First-principles data

Calculations on Sn2CsI5 (space group #140) with r2SCAN+rVV10 yield a net spin moment of 0.0 μ_B/atom.
Calculations on Pd2ZrGa (space group Fm-3m) with r2SCAN yield a volume of 17 A^3/atom.
With PBEsol, Reuss's bound at 300 K, we obtain for PrBr (space group #194) a BR (300 K, PBEsol) of 45 GPa.
With r2SCAN, we obtain for Ga2Au2Sb (space group #139) a width of the photon-energy range with indefinite permittivity of 0.00 eV, a chroma of 1, a lightness index L* of 87, a color coordinate a* of 1, a b* of 0.00 and a minimum ħω_p over polarizations of 6.18 eV.